compound & space group & system & functional & result \\
\hline
Ca2FeTaO6 & P2_1/c & at 600 K & r2SCAN+U & median free path (heat carriers) 13 nm; median speed (heat carriers) 3.3 km/s; median lifetime (heat carriers) 3.2 ps \\
Ti(AsO4)F & C2/c & - & HSE06 & electronic permittivity 3.59; refractive index 1.90; birefringence 0.206; reflectance below the gap 0.096; electronic polarisability 9.93 Å³ per formula unit \\
V3S & P42/nbc & - & r2SCAN & highest phonon frequency 459 cm-1; mean phonon frequency 262 cm-1; Debye temperature of the mean phonon frequency 502 K; widest phonon gap 21 cm-1; zero point energy 48.7 meV/atom; isochoric specific heat at 298 K 0.468 J/(g K) \\
La2TiVS6 & P2_1/c & - & r2SCAN and PBEsol+U & electronic permittivity 13.5; ionic permittivity 26.8; refractive index 3.67; birefringence 0.246; reflectance below the gap 0.327; electronic polarisability 40.7 Å³ per formula unit \\
Ca4Mg4Fe3H22 & P-43m & - & r2SCAN & mean phonon frequency (Ca) 190 cm-1; mean phonon frequency (Mg) 241 cm-1; mean phonon frequency (Fe) 260 cm-1; mean phonon frequency (H) 1101 cm-1 \\
alpha-Y2TiO5 & - & conduction electrons & HSE06 with spin–orbit coupling & Seebeck coefficient at 900 K (doping 1e+18 per cm³) -749 μV/K; Seebeck coefficient at 900 K (doping 1e+19 per cm³) -550 μV/K; Seebeck coefficient at 900 K (doping 1e+20 per cm³) -352 μV/K; Seebeck coefficient at 900 K (doping 1e+21 per cm³) -158 μV/K \\
Y2Cu2O2SeS & P4mm & - & r2SCAN & highest phonon frequency 612 cm-1; highest longitudinal phonon frequency at gamma 590 cm-1; mean phonon frequency 224 cm-1; Debye temperature of the mean phonon frequency 429 K; widest phonon gap 60 cm-1; zero point energy 41.6 meV/atom \\
YNiAl4Ge2 & R-3m & - & r2SCAN & superconducting temperature at other mu star (0.10) 0.00 K; superconducting temperature at other mu star (0.16) 0.00 K \\